Task: estimate the LDA result for LaSnAlTiO6 in F-43m.
Answer: V/N 11.0 Å³/atom

Task: estimate the Stillinger-Weber (force field) result for Cd2Zn2S3Se in Pmm2.
Answer: V/N 22.9 Å³/atom

Task: estimate the PBE result for Na4IrO4 in I4/m (pressurized to 5 GPa).
Answer: V/N 12.5 Å³/atom

Task: estimate the PBE result for Ba2SnTiO6 in Amm2.
Answer: V/N 14.2 Å³/atom